Task: estimate the derived from r2SCAN+rVV10, and from the RPA on the lowest face (on RPBE's orbitals, with r2SCAN+rVV10's relaxation) result for Sr<sub>3</sub>BaSb<sub>2</sub>O (space group I4mm, #107).
Answer: Griffith fracture toughness (RPA) 0.254 MPa √m

Q: What does derived from r2SCAN, and from the RPA on the lowest face (on RPBE's orbitals, with r2SCAN's relaxation) give for wurtzite GaN (space group P63mc)?
A: The Griffith fracture toughness (RPA) is 1.07 MPa √m.

Q: What does derived from r2SCAN+rVV10, and from the RPA on the lowest face (on RPBE's orbitals, with r2SCAN+rVV10's relaxation) give for zinc-blende MgSe (space group F-43m)?
A: The Griffith fracture toughness (RPA) is 0.236 MPa √m.

Q: What does derived from r2SCAN, and from the RPA on the lowest face (on RPBE's orbitals, with r2SCAN's relaxation) give for Sc2SiTe (space group R-3m)?
A: The Griffith fracture toughness (RPA) is 0.42 MPa √m.

Task: estimate the derived from r2SCAN, and from the RPA on the lowest face (on RPBE's orbitals, with r2SCAN's relaxation) result for PtLi<sub>2</sub>O<sub>2</sub> (space group Immm, #71).
Answer: Griffith fracture toughness (RPA) 0.42 MPa √m

Task: estimate the derived from r2SCAN, and from the RPA on the lowest face (on RPBE's orbitals, with r2SCAN's relaxation) result for BeLiP (space group P4/nmm, #129).
Answer: Griffith fracture toughness (RPA) 0.342 MPa √m

Task: estimate the derived from r2SCAN, and from the RPA on the lowest face (on RPBE's orbitals, with r2SCAN's relaxation) result for LiZnP (space group F-43m).
Answer: Griffith fracture toughness (RPA) 0.448 MPa √m

Q: What does derived from r2SCAN, and from the RPA on the lowest face (on RPBE's orbitals, with r2SCAN's relaxation) give for Mg<sub>2</sub>BaO<sub>3</sub> (space group Immm, #71)?
A: The Griffith fracture toughness (RPA) is 0.576 MPa √m.